First-principles data

monoclinic HfO2 (P21/c), Sn-vacancy pair (Sn_Hf–V_O), charge -1, spin 1/2, on the O site with 3 Hf at a mean 2.08 Å, about C1 symmetry, nucleus: Hf with 6 O at 2.03 to 2.24 Å, 3.0 Å from the atom with the most spin | HSE06 hybrid DFT (remark: the isotropic part lacks core polarization) | principal ¹⁷⁷Hf hyperfine value (smallest in size) 42.8 MHz | principal ¹⁷⁷Hf hyperfine value (middle in size) 45.9 MHz | principal ¹⁷⁷Hf hyperfine value (largest in size) 67.4 MHz